First-principles data

[LDA on r2SCAN+rVV10 geometries] short-circuited W(110)/HfO₂(001)/W(110) capacitor with a polar Pca2_1 film, 8 cation planes thick, bcc W strained to fit the film, abrupt single-domain model, polarization counted from cubic fluorite, with 1/2 O added for each outermost cation at its top interface, polarized away from the top interface (remark: not checked against measurements): change in electron barrier height at the top interface relative to the stoichiometric interface = 0.12 eV
[r2SCAN+rVV10] short-circuited Mo(110)/Hf₀.₅Zr₀.₅O₂(001)/Mo(110) capacitor with a polar Pca2_1 film, 8 cation planes thick, ordered alloy, bcc Mo strained to fit the film, abrupt single-domain model, polarization counted from cubic fluorite, with Zn in place of all the outermost cations and 1 O removed for each outermost cation at its top interface, polarized away from the top interface (remark: not checked against measurements): change in electron barrier height at the top interface relative to the stoichiometric interface = 0.83 eV
[TASK on r2SCAN+rVV10 geometries] polar o-phase (Pca21) Hf₀.₅Zr₀.₅O₂(001) with RuAl(110) top and bottom contacts shorted together, 8 cation planes thick, ordered alloy, CsCl-type RuAl strained to fit the film, abrupt single-domain model, polarization counted from cubic fluorite, with 1 O added for each outermost cation at its top interface, polarized toward the top interface (remark: not checked against measurements): change in electron barrier height at the top interface relative to the stoichiometric interface = -0.19 eV
[TASK on r2SCAN+rVV10 geometries] short-circuited W(110)/Hf₀.₅Zr₀.₅O₂(001)/W(110) capacitor with a polar Pca2_1 film, 8 cation planes thick, ordered alloy, bcc W strained to fit the film, single domain, polarization counted from cubic fluorite, with Si in place of all the outermost cations at its top interface, polarized away from the top interface (remark: not checked against measurements; an interface reacted): change in electron barrier height at the top interface relative to the stoichiometric interface = 0.30 eV
[TASK on r2SCAN+rVV10 geometries] short-circuited TiN(111)/Hf₀.₅Zr₀.₅O₂(001)/TiN(111) capacitor with a polar Pca2_1 film and Ti-terminated electrodes, thickness 8 cation planes, ordered alloy, rock-salt TiN strained to the film's in-plane lattice, abrupt single-domain, P relative to the cubic fluorite reference, top interface reduced by 1/6 O per outermost cation, P oriented toward the top interface (remark: not checked against measurements; a band edge is near the Fermi level in r2SCAN+rVV10, so carriers may spill into the film; electrons in the film probably pin an interface's barrier; the reference film became distorted at an interface): change in electron barrier height at the top interface relative to the stoichiometric interface = -0.19 eV
[LDA on r2SCAN+rVV10 geometries] a shorted capacitor of wurtzite Al0.67Sc0.33N (0001) between Mo(110) electrodes, 8 cation planes thick, ordered alloy with zigzag chains of the rarer cation, bcc Mo strained to fit the film, single domain, with In in place of all the outermost cations at its top interface, polarized away from the top interface (remark: not checked against measurements; an interface reacted): change in electron barrier height at the top interface relative to the stoichiometric interface = 0.36 eV
[LDA on r2SCAN+rVV10 geometries] short-circuited Mo(110)/HfO₂(001)/Mo(110) capacitor with a polar Pca2_1 film, 8 cation planes thick, bcc Mo strained to fit the film, abrupt single-domain model, polarization counted from cubic fluorite, with 1/2 N added for each outermost cation at its top interface, polarized away from the top interface (remark: not checked against measurements): change in electron barrier height at the top interface relative to the stoichiometric interface = 0.00 eV